First-principles data

formula  system  theory  remark  result
H-covered 4H-SiC(0001)  reaction SiH2Cl2(g) + H* → SiH2Cl* + HCl(g) (exchange with a surface group; the two bonds swap partners) at a surface Si atom, 0.98 nm² cell  r2SCAN+rVV10  -  Bader charge of the reacting H atom at the transition state -0.34 e; Bader charge of the reacting Cl atom at the transition state -0.51 e
Cu2O(100) with 5.6 bridging OH per nm² (a model of copper's native oxide)  reaction O-H* + HfI4 → O-HfI3* + HI, 1.43 nm² cell  r2SCAN+rVV10  -  Bader charge of the reacting H atom at the transition state 0.15 e; Bader charge of the reacting Hf atom at the transition state 2.35 e; Bader charge of the reacting I atom at the transition state -0.19 e
hydroxylated wurtzite ZnO(10-10), with 3.0 terminal OH, 3.0 bridging OH and 3.0 H2O per nm²  reaction O-H* + Hf(NEtMe)4 → O-Hf(NEtMe)3* + HNEtMe (first ligand exchange), 1.34 nm² cell  r2SCAN+rVV10  -  Bader charge of the reacting H atom at the transition state 0.58 e; Bader charge of the reacting Hf atom at the transition state 2.49 e; Bader charge of the reacting N atom at the transition state -1.23 e
pristine GaN(10-10)  etch step *NH2 + *NH → *N + NH3(g) (NH3 forming from NH2 and a neighbouring NH; once the site has reacted with 3 HCl), periodic slab with a lateral area of 0.99 nm²  r2SCAN+rVV10  charges from the smooth valence density  Bader charge of the reacting H atom at the transition state 0.46 e